orthorhombic YSc3Rh in Pmmn / r²SCAN / D(EF): 0.98 per eV per atom
orthorhombic CaPt5Sn2 in Immm / r²SCAN / D(EF): 0.35 per eV per atom